Task: estimate the r2SCAN+rVV10 result for the tungsten (110) surface with a half-monolayer (2×1) oxygen overlayer in threefold hollow sites, after adsorption of 10.6 fluorine atoms per square nanometer (1.13 nm² cell) (remark: a rebuilt layer, which a real surface needn't reach; from a provisional projection).
Answer: mean ICOHP per F–W bond, added F with 1 W neighbours -6.81 eV and mean BO(F–W) by ICOBI, added F bonded to 1 W 0.81